Relaxed structures from a DFT study of these cases:
- cleavage on the (111) plane of BeSe (F-43m)
- the (111) surface of BeSe (F-43m)

They can include metastable forms, forms that only their symmetry keeps from distorting, and reference structures, such as a clean host or a free molecule. Many lattices were held, and may come from another functional. Learned potentials proposed many of the starting structures, and made any amorphous part.

A slab (7 Be and 7 Se atoms), relaxed in r2SCAN with the first 4 atoms held:
14
Lattice="3.6538 0 0 1.8269 3.1643 0 0 0 31.1" pbc="T T F"
Be 1.827 1.056 12.963
Se 1.827 1.056 15.2
Be 3.653 2.111 15.946
Se 3.653 2.111 18.183
Se 1.827 1.056 6.135
Be 3.653 2.111 6.952
Se 3.653 2.111 9.257
Be 3.653 0.001 9.937
Se 3.653 0.001 12.265
Be 3.653 0.001 18.813
Se 3.653 0.001 21.244
Be 1.827 1.056 22.011
Be 3.653 0.001 23.75
Se 1.827 1.056 24.321

A slab (7 Be and 7 Se atoms, net moment 0.4 μB), relaxed in r2SCAN with the first 4 atoms held:
14
Lattice="3.6538 0 0 1.8269 3.1643 0 0 0 31.1" pbc="T T F"
Be 1.826 1.054 12.963
Se 1.826 1.054 15.2
Be 3.653 2.109 15.946
Se 3.653 2.109 18.183
Se 1.826 1.054 6.144
Be 3.653 2.109 6.966
Se 3.653 2.109 9.25
Be 1.826 3.164 9.951
Se 1.826 3.164 12.249
Be 1.826 3.164 18.884
Se 1.826 3.164 21.186
Be 1.826 1.054 21.883
Se 1.826 1.054 24.238
Be 3.653 2.109 24.532

A slab (28 Be and 28 Se atoms), relaxed in r2SCAN with the first 16 atoms held:
56
Lattice="7.3077 0 0 3.6538 6.3286 0 0 0 31.1" pbc="T T F"
Be 1.827 1.055 12.963
Be 5.481 1.055 12.963
Be 3.654 4.219 12.963
Be 7.308 4.219 12.963
Se 1.827 1.055 15.2
Se 5.481 1.055 15.2
Se 3.654 4.219 15.2
Se 7.308 4.219 15.2
Be 3.654 2.11 15.946
Be 7.308 2.11 15.946
Be 5.481 5.274 15.946
Be 9.135 5.274 15.946
Se 3.654 2.11 18.183
Se 7.308 2.11 18.183
Se 5.481 5.274 18.183
Se 9.135 5.274 18.183
Se 1.827 1.055 6.14
Se 5.481 1.055 6.14
Se 3.654 4.219 6.14
Se 7.308 4.219 6.14
Be 3.654 2.11 6.964
Be 7.308 2.11 6.964
Be 5.481 5.274 6.964
Be 9.135 5.274 6.964
Se 3.654 2.11 9.25
Se 7.308 2.11 9.25
Se 5.481 5.274 9.25
Se 9.135 5.274 9.25
Be 0 0 9.949
Be 3.654 0 9.949
Be 1.827 3.164 9.949
Be 5.481 3.164 9.949
Se 0 0 12.251
Se 3.654 0 12.251
Se 1.827 3.164 12.251
Se 5.481 3.164 12.251
Be 0 0 18.878
Be 3.654 0 18.878
Be 1.827 3.164 18.878
Be 5.481 3.164 18.878
Se 0 0 21.189
Se 3.654 0 21.189
Se 1.827 3.164 21.189
Se 5.481 3.164 21.189
Be 1.827 1.055 21.877
Be 5.481 1.055 21.877
Be 3.654 4.219 21.877
Be 7.308 4.219 21.877
Se 1.827 1.055 24.276
Se 5.481 1.055 24.276
Se 3.654 4.219 24.276
Se 7.308 4.219 24.276
Be 3.654 2.11 24.368
Be 7.308 2.11 24.368
Be 5.481 5.274 24.368
Be 9.135 5.274 24.368

A slab (28 Be and 28 Se atoms, net moment 1.5 μB), relaxed in r2SCAN with the first 16 atoms held:
56
Lattice="7.3077 0 0 3.6538 6.3286 0 0 0 31.1" pbc="T T F"
Be 1.827 1.055 12.963
Be 5.481 1.055 12.963
Be 3.654 4.219 12.963
Be 7.308 4.219 12.963
Se 1.827 1.055 15.2
Se 5.481 1.055 15.2
Se 3.654 4.219 15.2
Se 7.308 4.219 15.2
Be 3.654 2.11 15.946
Be 7.308 2.11 15.946
Be 5.481 5.274 15.946
Be 9.135 5.274 15.946
Se 3.654 2.11 18.183
Se 7.308 2.11 18.183
Se 5.481 5.274 18.183
Se 9.135 5.274 18.183
Se 1.827 1.055 6.145
Se 5.481 1.055 6.145
Se 3.654 4.219 6.145
Se 7.308 4.219 6.145
Be 3.654 2.11 6.966
Be 7.308 2.11 6.966
Be 5.481 5.274 6.966
Be 9.135 5.274 6.966
Se 3.654 2.11 9.25
Se 7.308 2.11 9.25
Se 5.481 5.274 9.25
Se 9.135 5.274 9.25
Be 0 0 9.952
Be 3.654 0 9.952
Be 1.827 3.164 9.952
Be 5.481 3.164 9.952
Se 0 0 12.249
Se 3.654 0 12.249
Se 1.827 3.164 12.249
Se 5.481 3.164 12.249
Be 0 0 18.884
Be 3.654 0 18.884
Be 1.827 3.164 18.884
Be 5.481 3.164 18.884
Se 0 0 21.185
Se 3.654 0 21.185
Se 1.827 3.164 21.185
Se 5.481 3.164 21.185
Be 1.827 1.055 21.881
Be 5.481 1.055 21.881
Be 3.654 4.219 21.881
Be 7.308 4.219 21.881
Se 1.827 1.055 24.236
Se 5.481 1.055 24.236
Se 3.654 4.219 24.236
Se 7.308 4.219 24.236
Be 3.654 2.11 24.534
Be 7.308 2.11 24.534
Be 5.481 5.274 24.534
Be 9.135 5.274 24.534

A slab (28 Be and 28 Se atoms), relaxed in r2SCAN with the first 16 atoms held:
56
Lattice="7.3077 0 0 3.6538 6.3286 0 0 0 34.1" pbc="T T F"
Se 1.827 1.055 15.2
Se 5.481 1.055 15.2
Se 3.654 4.219 15.2
Se 7.308 4.219 15.2
Be 3.654 2.11 15.946
Be 7.308 2.11 15.946
Be 5.481 5.274 15.946
Be 9.135 5.274 15.946
Se 3.654 2.11 18.183
Se 7.308 2.11 18.183
Se 5.481 5.274 18.183
Se 9.135 5.274 18.183
Be 0 0 18.929
Be 3.654 0 18.929
Be 1.827 3.164 18.929
Be 5.481 3.164 18.929
Se 3.865 6.208 5.961
Be 5.059 5.517 7.366
Be 6.623 0.397 7.788
Se 3.655 2.109 9.045
Se 7.252 2.043 9.175
Se 9.165 5.355 9.175
Se 5.549 5.234 9.354
Be 1.909 3.117 9.839
Be 3.736 0.135 9.981
Be 5.404 3.027 9.981
Be 7.303 0.002 10.135
Se 9.123 3.171 12.136
Se 3.661 0.013 12.217
Se 5.473 3.152 12.218
Se 3.664 6.322 12.296
Be 7.31 4.217 12.943
Be 1.846 1.08 12.962
Be 5.473 1.06 12.981
Be 3.641 4.19 12.962
Se 0 0 21.159
Se 5.493 3.147 21.168
Se 9.144 3.184 21.168
Se 7.285 6.327 21.168
Be 5.472 1.022 21.909
Be 1.802 1.079 21.909
Be 3.686 4.228 21.909
Be 7.308 4.219 21.927
Se 5.46 0.968 24.152
Se 1.762 1.117 24.153
Se 3.74 4.244 24.153
Se 7.307 4.219 24.172
Be 3.654 2.11 24.469
Be 7.177 2.149 25.007
Be 9.166 5.142 25.006
Be 5.58 5.368 25.007
Se 6.718 2.114 27.167
Se 9.426 4.759 27.166
Se 5.779 5.784 27.167
Be 0 0 27.387
Be 7.307 4.219 27.39

A slab (28 Be and 28 Se atoms), relaxed in r2SCAN with the first 16 atoms held:
56
Lattice="7.3077 0 0 3.6538 6.3286 0 0 0 31.1" pbc="T T F"
Be 1.827 1.054 12.963
Be 5.48 1.054 12.963
Be 3.654 4.219 12.963
Be 7.307 4.219 12.963
Se 1.827 1.054 15.2
Se 5.48 1.054 15.2
Se 3.654 4.219 15.2
Se 7.307 4.219 15.2
Be 3.654 2.109 15.946
Be 7.307 2.109 15.946
Be 5.48 5.273 15.946
Be 9.134 5.273 15.946
Se 3.654 2.109 18.183
Se 7.307 2.109 18.183
Se 5.48 5.273 18.183
Se 9.134 5.273 18.183
Se 1.827 1.054 6.135
Se 5.48 1.054 6.135
Se 3.654 4.219 6.135
Se 7.307 4.219 6.135
Be 3.654 2.109 6.952
Be 7.307 2.109 6.952
Be 5.48 5.273 6.952
Be 9.134 5.273 6.952
Se 3.654 2.109 9.256
Se 7.307 2.109 9.256
Se 5.48 5.273 9.256
Se 9.134 5.273 9.256
Be 0 -0.001 9.936
Be 3.654 -0.001 9.936
Be 1.827 3.164 9.936
Be 5.48 3.164 9.936
Se 0 -0.001 12.264
Se 3.654 -0.001 12.264
Se 1.827 3.164 12.264
Se 5.48 3.164 12.264
Be 0 -0.001 18.812
Be 3.654 -0.001 18.812
Be 1.827 3.164 18.812
Be 5.48 3.164 18.812
Se 0 -0.001 21.244
Se 3.654 -0.001 21.244
Se 1.827 3.164 21.244
Se 5.48 3.164 21.244
Be 1.827 1.054 22.011
Be 5.48 1.054 22.011
Be 3.654 4.219 22.011
Be 7.307 4.219 22.011
Be 0 -0.001 23.75
Be 3.654 -0.001 23.75
Be 1.827 3.164 23.75
Be 5.48 3.164 23.75
Se 1.827 1.054 24.321
Se 5.48 1.054 24.321
Se 3.654 4.219 24.321
Se 7.307 4.219 24.321

A slab (28 Be and 28 Se atoms, net moment 0.8 μB), relaxed in r2SCAN with the first 16 atoms held:
56
Lattice="7.3077 0 0 3.6538 6.3286 0 0 0 31.1" pbc="T T F"
Be 1.827 1.054 12.963
Be 5.48 1.054 12.963
Be 3.654 4.219 12.963
Be 7.307 4.219 12.963
Se 1.827 1.054 15.2
Se 5.48 1.054 15.2
Se 3.654 4.219 15.2
Se 7.307 4.219 15.2
Be 3.654 2.109 15.946
Be 7.307 2.109 15.946
Be 5.48 5.273 15.946
Be 9.134 5.273 15.946
Se 3.654 2.109 18.183
Se 7.307 2.109 18.183
Se 5.48 5.273 18.183
Se 9.134 5.273 18.183
Se 1.827 1.054 6.133
Se 5.48 1.054 6.133
Se 3.654 4.219 6.133
Se 7.307 4.219 6.133
Be 3.654 2.109 6.949
Be 7.307 2.109 6.949
Be 5.48 5.273 6.949
Be 9.134 5.273 6.949
Se 3.654 2.109 9.254
Se 7.307 2.109 9.254
Se 5.48 5.273 9.254
Se 9.134 5.273 9.254
Be 0 -0.001 9.935
Be 3.654 -0.001 9.935
Be 1.827 3.164 9.935
Be 5.48 3.164 9.935
Se 0 -0.001 12.263
Se 3.654 -0.001 12.263
Se 1.827 3.164 12.263
Se 5.48 3.164 12.263
Be 0 -0.001 18.816
Be 3.654 -0.001 18.816
Be 1.827 3.164 18.816
Be 5.48 3.164 18.816
Se 0 -0.001 21.247
Se 3.654 -0.001 21.247
Se 1.827 3.164 21.247
Se 5.48 3.164 21.247
Be 1.827 1.054 22.018
Be 5.48 1.054 22.018
Be 3.654 4.219 22.018
Be 7.307 4.219 22.018
Be 0 -0.001 23.758
Be 3.654 -0.001 23.758
Be 1.827 3.164 23.758
Be 5.48 3.164 23.758
Se 1.827 1.054 24.329
Se 5.48 1.054 24.329
Se 3.654 4.219 24.329
Se 7.307 4.219 24.329

A slab (28 Be and 28 Se atoms), relaxed in r2SCAN with the first 16 atoms held:
56
Lattice="7.3077 0 0 3.6538 6.3286 0 0 0 33.4" pbc="T T F"
Se 0 0 14.454
Se 3.654 0 14.454
Se 1.827 3.164 14.454
Se 5.481 3.164 14.454
Be 1.827 1.054 15.2
Be 5.481 1.054 15.2
Be 3.654 4.219 15.2
Be 7.307 4.219 15.2
Se 1.827 1.054 17.438
Se 5.481 1.054 17.438
Se 3.654 4.219 17.438
Se 7.307 4.219 17.438
Be 3.654 2.109 18.183
Be 7.307 2.109 18.183
Be 5.481 5.273 18.183
Be 9.134 5.273 18.183
Be 1.827 3.164 8.243
Se 5.482 1.054 8.35
Se 1.828 1.057 8.355
Se 3.652 4.216 8.355
Se 7.31 4.217 8.356
Be 3.769 2.043 9.243
Be 7.193 2.044 9.244
Be 9.134 5.405 9.244
Be 5.479 5.274 9.287
Se 3.656 2.108 11.473
Se 7.305 2.108 11.473
Se 5.48 5.274 11.471
Se 9.134 5.276 11.473
Be 3.668 0.008 12.22
Be 7.292 0.008 12.221
Be 5.48 3.147 12.22
Be 1.827 3.164 12.214
Se 3.653 2.11 20.419
Se 7.307 2.109 20.42
Se 5.48 5.274 20.42
Se 9.134 5.274 20.42
Be 0 0 21.173
Be 3.653 0 21.164
Be 5.48 3.164 21.164
Be 9.134 3.164 21.164
Se 3.652 0.006 23.401
Se 7.306 0 23.402
Se 1.83 3.162 23.401
Se 5.474 3.162 23.401
Be 7.306 4.219 24.097
Be 1.828 1.057 24.189
Be 5.476 1.057 24.19
Be 3.652 4.216 24.189
Se 1.913 1.105 26.439
Se 5.394 1.105 26.439
Se 3.653 4.119 26.439
Se 7.307 4.219 26.406
Be 7.306 1.983 26.515
Be 5.37 5.337 26.515
Be 9.243 5.337 26.515
